DFT results

Formula	Symmetry	System	Functional	Remark	Result
SrCuSbOSe$_{2}$	#11	vacant strontium site, defect formation energy minimized over growth conditions	r2SCAN with HSE06 band edges	further charges may be stable	formation energy with Fermi level at valence band top (charge 0) 2.51 eV; formation energy with Fermi level at valence band top (charge -2) 2.72 eV
W$_{2}$N (ditungsten nitride)	#194	dilute substitutional tantalum impurity at the tungsten site	r2SCAN	-	heat of solution at saturation 0.93 eV; change of volume 1.9 Å³ per solute atom; strongest binding with a neighbouring vacancy 0.10 eV
rhombohedral lithium tantalate	-	$\mathrm{H_{i}}$ migration, +1 charge state	HSE06	this method missed its lab check	migration barrier (along [1 -1 -1]) 0.54 eV
kawazulite (Bi$_{2}$Te$_{2}$Se)	-	substitutional fluorine impurity at the tellurium site	r2SCAN+rVV10 with HSE06 band edges	-	transition level above valence band (+1/0) 0.70 eV; transition level below conduction band (+1/0) 0.00 eV